| Compound | Case | Theory | Remark | Result |
|---|---|---|---|---|
| glassy InGaZnO₄ | Ga atom (bonded to 4 O; 3.88 Å from the defect) at an O vacancy holding one H (charge -1; as H on metal; the missing O was bonded to 3 In and 1 Zn; nearest metals Zn at 1.5 Å, Zn at 1.7 Å, Zn at 1.8 Å, Zn at 2.4 Å and Zn at 3.2 Å) | HSE06 on r²SCAN geometries | such values missed their lab check; a learned potential made the glass; metals trap two of the electrons, and in HSE06 such forms are almost never as stable as charge +1; includes a lasting rearrangement of the glass | C_Q (e²qQ/h) of ⁷¹Ga -9.7 MHz |
| glassy Ga₂O₃ | Ga atom (bonded to 5 O; 2.97 Å from the defect) at an O vacancy (charge 0; the missing O was bonded to 3 Ga; nearest metals Ga at 1.4 Å, Ga at 1.6 Å, Ga at 2.1 Å, Ga at 3.0 Å and Ga at 3.4 Å) | r²SCAN | such values missed their lab check; a learned potential made the glass | C_Q (e²qQ/h) of ⁷¹Ga 15.6 MHz; asymmetry parameter of the nuclear quadrupole interaction 0.20 |